Simulation summary

According to PBEsol, Sn2Si2CGe3 (#6) has a D(E) averaged from about 0.4 eV below to about 0.4 eV above EF of 0.084 states/eV per atom, an arithmetic mean of the Voigt and Reuss shear moduli of 49.32 GPa, an E_Hill of 122.4 GPa, a Poisson's ratio from the Hill-averaged bulk and shear moduli of 0.241 and a hardness (Vickers, empirical estimate) of 7.448 GPa.
According to HSE06, Cd3SSeTe (Cm) has a calculated minimum direct band gap of 1.304 eV.
At the PBEsol level, Cu3TaSe2S2 (#35) shows a formation energy from the elements of -0.6 eV/atom.
According to PBEsol, SnSi7C6Ge2 (Pm) has a unit cell dimension a of 5.845 angstrom, a cell length b of 3.245 angstrom, a lattice constant c of 11.23 angstrom and an angle between the a and c axes of the conventional cell of 99.21 °.
According to PBEsol+D3(BJ), a B(Si) center in silicon disulfide (#14) (1 in 12) has a total spin magnetic moment of the cell of 1 μB and a max. atomic spin moment ms of 0.154 μB.
According to HSE06@PBE, B3N2P (#44) has a calculated band-gap energy of 1.4 eV.
At the MS2 level, the (11-20) surface plane of HfZr (#187) (9.5 Å film) (remark: doubtful) shows a D(E) averaged from about 0.2 eV below to about 0.2 eV above EF of 0.760 states/eV per atom.
According to r2SCAN+rVV10, WMoTe4 (#31) has a D(E) averaged from about 0.4 eV below to about 0.4 eV above EF of 0.249 states/eV per atom.
At the LDA level, HfTiSi4 (#38) shows a D(E) averaged from about 0.4 eV below to about 0.4 eV above EF of 0.266 states/eV per atom.
According to optB88-vdW, a neutral V(Bi) center in bismuth antimonide (#160) (32-atom cell) has a calculated electronic gap between occupied and empty levels of 0.000 eV.
At the PBE level, Ga substituting for Mg in MgVAs2 (P63/mmc) (1 in 8) shows a substitution energy of 1.1 eV.
At the PBEsol level, cubic lanthanum aluminate (remark: doubtful) shows a directionally averaged hole effective mass (harmonic mean) of 0.883 m0.